Calculated properties

HSE06-D3(BJ)//r²SCAN+rVV10 gives the etch step (*N)2SiF2 + HF(g) → (*N)SiF3 + *NH (HF breaking the Si-N back bond; once the site has reacted with 1 HF) on NH2/NH-terminated a-Si3N4 (4.3 NH2 nm⁻², 4.3 NH nm⁻²) (site: Si, initial bonds: F 1.59 Å, F 1.60 Å, N 1.72 Å, N 1.73 Å, bond broken: 1.72 Å, cell area: 1.16 nm²) (remark: one patch of a glass that a learned potential made; one site of one small amorphous model; the surface is metastable, as it has a lower form) a calculated gap of the thin slab with its surface states (before the step) of 4.62 eV, a highest occupied level of the slab (before the step, relative to vacuum) of -5.64 eV, a lowest unoccupied level of the slab (before the step, relative to vacuum) of -1.02 eV and a calculated gap of the thin slab with its surface states (at the transition state) of 4.80 eV.
rev-vdW-DF2//r²SCAN+rVV10 gives the reaction Mg (adatom) + Al (top layer) → Mg (top layer) + Al (adatom) (an adatom's exchange into the top layer) on clean AlAs(110) (1.36 nm² cell) (remark: not checked against measurements) an activation barrier of 1.38 eV.
RPBE//rev-vdW-DF2 predicts that Ir(CH2CHCH2)3(ads) on NH-precovered Ir(111) with a NH areal density of 3.7 × 10^14 cm⁻² (surface cell area 1.61 nm²) (remark: the same calculation in rev-vdW-DF2 missed its lab check on clean surfaces; the layer rearranges into a lower form than its reference; the search may have missed a lower arrangement of the layer; it binds differently on the clean surface) has a change in adsorption energy from the clean surface (positive if weaker) of 0.64 eV.
DFT (LDA) predicts that antipolar orthorhombic (Pbca) HfO2 with Ca on 6.25% of the cation sites and compensating vacancies on 3.12% of the O sites (clamped to the polar phase's (001) plane at 0% biaxial strain, in its own lowest orientation, one quasi-random Hf30Ca2O62 cell) (remark: not checked against measurements) has a shortest edge of the pseudocubic cell of 4.981 Å, a middle edge of the pseudocubic cell of 5.029 Å and a longest edge of the pseudocubic cell of 5.190 Å.
harmonic transition-state theory on rev-vdW-DF2 gives the reaction H2* → 2 H* on Al-terminated Al3Ti(110) precovered with 11.4 Cl per nm² (1.4 nm² cell) (remark: this method missed its lab check on clean surfaces' barriers; the layer has a lower arrangement that the search missed; the barrier may be far too high, as the path may not begin at the reactant's lowest pose; the surface itself rearranges; may include a further rebuilding of the surface; a lower path may have been missed; DFT didn't follow the whole path) a log10 of the reaction probability per collision from the gas (300 °C, if the layer doesn't block it) of -7.2.
rev-vdW-DF2//r²SCAN+rVV10 gives the reaction O-Ge(OMe)3* + Te(SiMe3)2 → O-Ge(OMe)2(Te(SiMe3))* + SiMe3(OMe) (ligand swap with a co-reactant; following O-H* + Ge(OMe)4 → O-Ge(OMe)3* + MeOH; the grafted Ge is bonded to one O of the surface) on α-cristobalite SiO2(101) with 4.9 single silanols per nm² (1.63 nm² cell) (remark: not checked against measurements; a higher saddle may lie on the way) an activation barrier (from the adsorbed state) of 0.78 eV, a transition-state energy (relative to the separated reactants) of 0.02 eV, a reverse barrier (from the adsorbed products) of 1.63 eV and an overall barrier (largest rise from any state to a later one, desorption included) of 0.78 eV.
PBE0-D3(BJ)/SMD//B3LYP-D4 with no outer waters gives the aqueous conversion of [Zn(C2H2N3)(C2H3N3)(H2O)4]⁺ (octahedral, singlet, ligand bound by 2 ring N, protonated at ring N) to [Zn(C2H3N3)2(OH)(H2O)]⁺ (tetrahedral, singlet, ligand bound by 2 ring N, protonated at ring N ×2) (balanced by liquid water; ligand, in any protonation state: 1,2,4-triazole) (remark: not checked against measurements) a standard Gibbs energy change at 25 °C of -8.4 kJ/mol.
RPBE//r²SCAN+rVV10 predicts that the removal of one surface atom as GaCl3(g) on Cl adsorbed on clean GaAs(110), coverage 17.7 nm⁻² (1.35 nm² surface cell) (remark: not checked against measurements; a rebuilt layer, which a real surface needn't reach; an upper bound) has a removal energy (at the easiest site found, with any ligands taken from the surface) of -0.55 eV.
HSE06 on r²SCAN geometries predicts that a Ga atom (bonded to 4 O; 3.95 Å from the defect) at an O vacancy (charge +2; the missing O was bonded to 2 Ga and 1 Zn; nearest metals Ga at 2.0 Å, Zn at 2.1 Å, Zn at 2.7 Å, Ga at 3.2 Å and Ga at 3.2 Å) in amorphous In-Ga-Zn oxide (In:Ga:Zn = 2:3:1) (remark: such values missed their lab check; a learned potential made the glass; includes a lasting rearrangement of the glass) has a quadrupole coupling C_Q of ⁷¹Ga of -17.9 MHz.
r²SCAN+rVV10 predicts that antipolar orthorhombic (Pbca) HfO2 doped with 6.25 cat.% Sc, charge-compensated by oxygen vacancies on 1.56% of the O sites (lattice-matched to the polar phase's (001) plane under +1% biaxial strain, own minimum-energy orientation, cation disorder from a single Hf30Sc2O63 SQS) has an effective coordination number of Sc of 6.3, a mean bond length of Sc of 2.146 Å, an effective coordination number of Hf of 6.8, a mean bond length of Hf of 2.135 Å, an effective coordination number of O of 3.4 and a mean bond length of O of 2.134 Å.
r²SCAN+rVV10 predicts that praseodymium-doped ZrO2, monoclinic P21/c polymorph, 6.25% cation-site substitution, 1.56% of O sites vacant as compensation (fully relaxed Zr30Pr2O63 supercell, one special quasi-random structure) (remark: not checked against measurements) has an energy relative to the polar Pca21 phase of -12.1 meV per formula unit.
r²SCAN+rVV10 predicts that a surface Ga atom (bonded to 3 N, and to Cl of the adsorbate; level with the adsorbate-free surface's top heavy atom) beside reacted AlCl3 (split into AlCl2 (on Ga and N) and Cl (on Ga)) on bare GaN(10-10) (coverage 1.01 per nm²) (remark: other products may be lower) has a shortest bond length Ga-N of 1.93 Å, a longest bond length Ga-N of 1.96 Å and a bond length Ga-Cl (to the adsorbate) of 2.22 Å.